First-principles data

* ordered Sn0.25Ge0.125Si0.625 [#35], neutral germanium vacancy defect (Vac_Ge), 32-atom cell, μ_i = μ_i(pure element): GGA-PBEsol (remark: doubtful) defect formation energy 2.14 eV
* O5Ta2 [#65], neutral interstitial oxygen (O_i), supercell size: 28 atoms, chemical potential limit: Ta-rich: PET-OMAD-S (machine-learned potential) defect formation energy 4.69 eV
* HfInNb [#107], neutral hafnium antisite on the indium site (Hf_In), 27-atom cell, μ_i = μ_i(pure element): r2SCAN+D3(BJ) defect formation energy 0.17 eV
* ZrRuAl [Cmcm], neutral Ru-on-Al antisite, 36-atom cell, from the pure elements: r2SCAN meta-GGA defect formation energy 1.74 eV
* MgCd2Zn3Te6 [Pm], neutral Te vacancy (site 4 of 6), 24-atom cell, from the pure elements: PET-MAD-S 1.6 (machine-learned potential) defect formation energy 2.94 eV
* InOSr3 [#51], neutral indium vacancy defect (Vac_In), 30-atom cell, μ_i = μ_i(pure element): SOGGA (remark: doubtful: it includes the strain energy of another functional's geometry) defect formation energy 1.14 eV
* Al3As2B2P3 [#160], neutral arsenic antisite on the aluminum site (As_Al) (next to 3 As and 1 P), 70-atom cell, μ_i = μ_i(pure element): GGA-PBEsol defect formation energy 1.93 eV
* MnCo4In [F-43m], neutral Co-on-Mn antisite, 24-atom cell, from the pure elements: GGA-PBEsol defect formation energy 0.53 eV
* CdCu2GeSe4 [#7], neutral copper antisite on the germanium site (Cu_Ge), 32-atom cell, μ_i = μ_i(pure element): GGA-PBEsol defect formation energy 0.91 eV
* BiIn2Sb [#115], neutral bismuth antisite on the antimony site (Bi_Sb), 32-atom cell, μ_i = μ_i(pure element): r2SCAN meta-GGA defect formation energy 0.32 eV
* Nb2O7Sr3 [#139], neutral interstitial niobium (Nb_i), 24-atom cell, μ_i = μ_i(pure element): MACE-MPA-0 (machine-learned potential) defect formation energy 6.81 eV
* Ge4SiSn7 [#156], neutral tin vacancy defect (Vac_Sn) (site 7 of 7), 36-atom cell, μ_i = μ_i(pure element): r2SCAN+SOC (remark: doubtful: it includes the strain energy of another functional's geometry) defect formation energy 2.80 eV